Simulation summary

* Si(100)-(2×1):F with one F on each dimer atom, etch step F2(g) → F (on a further Si and a further Si) + F (on the site's own Si), with the surface's Si-Si parted (the first reaction of F2 near the Si-Si back bond of (*Si)2SiF2; once the site has reacted with 1 F2), 1.18 nm² supercell: transition-state theory on HSE06-D3(BJ)//r2SCAN+rVV10 (remark: r2SCAN+rVV10 missed its lab check on barriers; another bond may react more easily; the saddle may be that of another motion) log10 of the rate of crossing the barrier in s⁻¹ (from the gas at 1 Torr, per free site, 25 °C) 1.7, log10 of the rate of crossing the barrier in s⁻¹ (from the gas at 1 Torr, per free site, 250 °C) 2.3, log10 of the rate of crossing the barrier in s⁻¹ (from the gas at 1 Torr, per free site, 600 °C) 2.8
* α-cristobalite SiO2(101) with 4.9 single silanols per nm², etch step (*CH2)(*O)2SiF + HF(g) → (*CH2)(*O)SiF2 + *OH (HF breaking the Si-O back bond; CH2 in place of one of the site's O neighbours), 1.63 nm² cell: transition-state theory on r2SCAN+rVV10 (remark: this method missed its lab check on barriers) log10 of the rate of crossing the barrier in s⁻¹ (from the gas at 1 Torr, per free site, 250 °C) -6.5, log10 of the rate of crossing the barrier in s⁻¹ (from the gas at 1 Torr, per free site, 600 °C) -2.9, log10 of the rate constant of crossing the barrier in s⁻¹ (from the adsorbed state, 25 °C) -14.5, log10 of the rate constant of crossing the barrier in s⁻¹ (from the adsorbed state, 250 °C) -2.9, log10 of the rate constant of crossing the barrier in s⁻¹ (from the adsorbed state, 600 °C) 3.3